Within r²SCAN, cubic hafnium(IV) nitride is found to have a density of 13.02 g/cm3, an E_compound − E_competing phases of 87 meV atom⁻¹ and an energy of cohesion of 7.25 eV per atom. Experimentally, Hf3N4 (I-43d) has a density of 13.06 g/cm³ (cubic (c-Hf3N4)). As2 Ca6 Cs1 K1 Si2 in R3m was studied in r²SCAN, where its density equals 2.53 g/cm3, its E_compound − E_competing phases equals 62 meV atom⁻¹ and its energy of cohesion equals 3.18 eV per atom. Cd5 S4 Se1 in I4/m was studied in r²SCAN, where its density equals 6.14 g/cm3, its E_compound − E_competing phases equals 90 meV atom⁻¹ and its energy of cohesion equals 2.68 eV per atom. I1 Ni2 Si2 Sm2 in I4/mmm was studied in r²SCAN, where its density equals 6.51 g/cm3, its E_compound − E_competing phases equals 111 meV atom⁻¹ and its Fermi-level density of states equals 0.36 per eV per atom. Within r²SCAN, Li3 Ni2 in R-3m is found to have a density of 3.71 g/cm3, an energy of cohesion of 2.72 eV per atom and a Fermi-level density of states of 0.299 per eV per atom. Within r²SCAN, Au2 Dy2 Sn1 in P42/mnm is found to have a density of 12.04 g/cm3, an E_compound − E_competing phases of 40 meV atom⁻¹ and a Fermi-level density of states of 0.33 per eV per atom. Cs1 Lu2 N5 Zr2 in R-3m was studied in r²SCAN, where its density equals 8.31 g/cm3, its E_compound − E_competing phases equals -2 meV atom⁻¹ and its energy of cohesion equals 6.16 eV per atom. Al1 Pt8 in Cmmm was studied in r²SCAN, where its density equals 19.46 g/cm3, its E_compound − E_competing phases equals 19 meV atom⁻¹, its energy of cohesion equals 5.77 eV per atom and its Fermi-level density of states equals 1.20 per eV per atom. Ga1 Lu1 O4 Zn1 in P2/m was studied in r²SCAN, where its density equals 7.44 g/cm3, its E_compound − E_competing phases equals 34 meV atom⁻¹ and its energy of cohesion equals 5.44 eV per atom. Within r²SCAN, Nb2Re4Ni6P11S2 in R3m is found to have a density of 7.90 g/cm3, an E_compound − E_competing phases of 90 meV atom⁻¹, an energy of cohesion of 5.10 eV per atom and a Fermi-level density of states of 0.42 per eV per atom. Within HSEsol, Ag15 Ba16 Sb15 Si1 Te1 in Amm2 is found to have a density of 6.50 g/cm3 and an E_compound − E_competing phases of 68 meV atom⁻¹. Within r²SCAN+rVV10, Bi1 Cs2 Se3 Tl1 in P213 is found to have a density of 5.79 g/cm3, an E_compound − E_competing phases of 19 meV atom⁻¹ and an energy of cohesion of 2.99 eV per atom. Ba3GeTe in Pnma was studied in r²SCAN+rVV10, where its density equals 4.54 g/cm3, its E_compound − E_competing phases equals 151 meV atom⁻¹, its energy of cohesion equals 3.73 eV per atom and its Fermi-level density of states equals 0.05 per eV per atom. YZrNi2 in Pmn21 was studied in r²SCAN, where its density equals 6.79 g/cm3, its E_compound − E_competing phases equals 12 meV atom⁻¹, its energy of cohesion equals 5.18 eV per atom and its Fermi-level density of states equals 0.86 per eV per atom. Sc1 Te2 Tl1 in R-3m was studied in r²SCAN+rVV10, where its density equals 6.73 g/cm3, its E_compound − E_competing phases equals -50 meV atom⁻¹ and its energy of cohesion equals 3.97 eV per atom. Within r²SCAN, Ba4SrH4(CN2)3 in R-3m is found to have a density of 3.54 g/cm3, an E_compound − E_competing phases of 33 meV atom⁻¹ and an energy of cohesion of 4.75 eV per atom.